Calculated properties

DFT-r2SCAN run on monoclinic Al7BN8 [No. 8], chromium on the boron site, an ordered alloy finished: Cr local moment for q = +2 (PAW sphere) = 1.06 μ_B, Cr local moment for q = +1 (PAW sphere) = 1.85 μ_B, Cr local moment for q = 0 (PAW sphere) = 2.54 μ_B, Cr local moment for q = -1 (PAW sphere) = 3.17 μ_B, Cr local moment for q = -2 (PAW sphere) = 3.59 μ_B